Computed values

HISS predicts that a dangling bond of N3≡Si• type near the Si₃N₄ interface with both polar faces of Al₀.₂₅Ga₀.₇₅N (1.0 Å into the amorphous Si3N4 from interface 2, the N face, (000-1), of Al0.25Ga0.75N against Si3N4, total charge 0, reaction: Si• + HF → Si-F + H) (remark: one path at one site in one model; the released atom ends up bonded, not free; the start is hardly a minimum; not checked against measurements) has an energy of the initial state relative to the neutral dangling bond alone and HF in the gas of -0.38 eV.
DFT-r2SCAN gives a suspended (111)-oriented film, 0.62 nm in thickness, of Cu (space group Fm3̄m) (3 atomic planes, ordered array of 9 F adatoms per nm² on the upper surface) (remark: this method missed its lab check on elements' work functions) a work function (mean of the top and bottom faces) of 5.77 eV.
LC-ωPBE-D3(BJ)/SMD//B3LYP-D4 gives the aqueous GaF₂(H₂O)-OGa(OH)₂(H₂O) + HCl reaction (Ga–O cleavage, Ga₂O₃ cluster model) (via initial addition of the incoming ligand to the metal, 1 M etchant as a preformed complex, 3 added explicit waters) (remark: this method missed its lab check; the metal has fewer neighbors than in many solids, so may react far more easily than its film; the metal may hold too few waters; ωB97M-V's barriers on metals are below measured ones; forms with a further bridge, which can be much lower, were left out) a Gibbs energy barrier at 25 °C (largest rise from the reactants or any minimum reached first) of 40.4 kJ/mol and a log10 of the Eyring rate per bond in s⁻¹ (25 °C, 1 mol/L of preassociated etchant) of 5.7.
DFT-r2SCAN predicts that As on Ga's site at the Ga core of the 90° Shockley partial in GaAs (space group F-43m) (Burgers vector 1/6⟨112⟩, line along ⟨110⟩, glide plane (111), core structure: glide set, with the double-period reconstruction, one defect per 16.0 Å of line) has a distance from As to its nearest atom (in the bulk, charge +1) of 2.55 Å, a Löwdin charge of As (in the bulk, charge +1) of 0.22 e and a Hirshfeld moment of As (in the bulk, charge +1) of 0.07 μB.
DFT-PBEsol gives the band of the rock of NH2 bonded to Si (3 modes per cell) at the reacting site before the step N-H* + Hf(OMe)4 → N-Hf(OMe)3* + MeOH on β-Si3N4(0001) with 6.0 NH2 and 6.0 NH per nm² (1.5 nm² cell) (remark: not checked against measurements; less sure, as it couples to atoms that were held) an infrared intensity (per cell, field normal to the surface) of 4.3 km/mol.
transition-state theory on optB88-vdW//r2SCAN+rVV10 predicts that the reaction EtOH → OEt* + H* (by O-H scission; EtOH = ethanol) on amorphous TiO2 with 4.1 OH per nm² (1.46 nm² cell, gas at 10 Pa) (remark: r2SCAN+rVV10 missed its lab check on sticking probabilities; one patch of a glass that a learned potential made; the saddle may be that of another motion; with estimated vibrations) has a log10 of the rate constant of the reaction from the adsorbed state in s⁻¹ (250 °C) of 9.1.
B2GP-PLYP-D3(BJ)//ωB97X-D3(BJ) predicts that the F-loss channel forming WF₂Cl₂⁻ in DEA to gaseous WF₃Cl₂ (remark: not checked against measurements) has a thermochemical threshold energy at 0 K of 2.31 eV.
ωB97M-V with measured sublimation enthalpies and rev-vdW-DF2's formation energy of the solid predicts that the reaction 2 Co(acac)2(g) + 9 Al(N(CH3)2)3(g) → Co2Al9(s) + 4 CH3CHCH2(g) + 19 CH3NCH2(g) + 4 C2H4(g) + 8 HCN(g) + 8 CO(g) + 47/2 H2(g) (acac: acetylacetonate) (remark: this method missed its lab check) has a reaction enthalpy at 298 K of 49.70 eV.
HSE06 on r2SCAN+rVV10 geometries predicts that a free-standing (110) slab of tetragonal (P42/nmc) ZrO₂ with 6 cation layers (indexed with a = 3.6 Å, b = 3.6 Å, c = 5.2 Å, clean (2×1) slab, symmetry fixed) (remark: not checked against measurements) has an energy of the crystal that it was cut from relative to the bulk monoclinic (P21/c) phase of 95.3 meV per cation.
rev-vdW-DF2 predicts that the reaction RhO(cod)* → Rh(cod)* + O* on Rh(211) (cod: 1,5-cyclooctadiene) has a Rh-O distance in the transition state (breaking bond) of 2.78 Å, a magnitude of the transition state's imaginary frequency (rigid slab) of 154 cm-1, a net Bader charge on the adsorbate in the transition state of -0.43 e and a zero-point correction to the forward barrier of -0.03 eV.
r2SCAN+rVV10 predicts that an unsupported slab model of β-Ga₂O₃(100) built from 2 cation layers of the C2/m crystal (indices in the a, b, c = 12.2, 3.0, 5.8 Å setting, adsorbate-free) (remark: not checked against measurements) has a surface energy (mean of both faces) of 0.8 J/m², an energy relative to the bulk β (C2/m) phase of 461.5 meV per cation and a magnitude of the difference between its faces' vacuum levels of 0.00 eV.
DFT-PBEsol gives a 5-atom Mo cluster on bare tetragonal W2N(001), of the β-Mo2N type (lowest heaped or upright form) (remark: the surface is metastable, as it has a lower form) a shortest Mo-Mo distance within the cluster of 2.37 Å, a shortest distance to a surface N atom of 2.08 Å, a net Bader charge on the cluster of 0.64 e, a net Hirshfeld spin moment on the cluster of 0.0 μB and an adhesion energy against the free cluster frozen in this shape (positive if bound) of 14.76 eV.
DFT-r2SCAN predicts that N on O's site in amorphous InGaZnO4 of low density (4.75 g/cm³) (remark: a learned potential made the glass; not checked against measurements, and a related check on crystals missed) has a standard deviation over sites of the transition level (+1/-1) of 0.18 eV and a standard deviation over sites of the transition level above valence band (+1/-1) of 0.27 eV.
DFT-r2SCAN gives an In atom (bonded to 5 O; 3.87 Å from the defect) at interstitial H (charge -1; as H on metal; nearest metals In at 1.9 Å, In at 1.9 Å, Zn at 3.0 Å, Ga at 3.3 Å and In at 3.4 Å) in amorphous In-Ga-Zn oxide (In:Ga:Zn = 2:2:1) (remark: such values missed their lab check, which had only other elements; a learned potential made the glass; usually not the lowest form at this charge) a quadrupole coupling C_Q of ¹¹⁵In of 232 MHz and a field-gradient asymmetry η of 0.66.
DFT-HSE06 gives wz-AlN:B,Y with 8.33% B and 8.33% Y as percentages of all cation sites (cell and ions relaxed to zero stress, single Al₄₀B₄Y₄N₄₈ SQS cell) (remark: the same calculation in r2SCAN+rVV10 missed its lab check) an electromechanical coupling kt² of 9.2 %.
ωB97M-V/SMD//B3LYP-D4 gives the first intermediate in the aqueous cleavage of the Si-N bond of Si(NH2)2F-NHSiH3 (a cluster model of silicon nitride) by F⁻ with NH4⁺ (3 further explicit waters, etchant at 1 mol/L, its parts already together, associative path; at this point: adduct) a Si-N Wiberg bond order (bond to the leaving group) of 0.73, an intrinsic atomic orbital charge on the central Si of 1.83 e and an intrinsic atomic orbital charge on the leaving N of -1.19 e.